Simulation summary

| Crystal | System | Theory | Remark | Ground-state intrinsic atomic orbital (IAO) charge on the hafnium atom [e] |
|---|---|---|---|---|
| amorphous HfO2 on an amorphous InGaZn4O7 substrate | Hf atom (bonded to 6 O at 2.01 to 2.28 Å; 2.1 Å from the defect's centre; 3.8 Å into the amorphous HfO2 from the interface) at an O vacancy (charge 0; 3.1 Å into the amorphous HfO2 from the interface) in a stack | HSE06 | one small model of the interface; includes a wider rearrangement of the stack | 1.32 |
| amorphous HfO2 on an amorphous In3GaZn2O8 substrate | Hf atom (bonded to 5 O at 1.93 to 2.13 Å; 2.1 Å from the defect's centre; 1.5 Å into the amorphous HfO2 from the interface) at an O vacancy (charge 0; 0.5 Å into the amorphous In3GaZn2O8 from the interface) in a stack | HSE06 | one small model of the interface | 1.45 |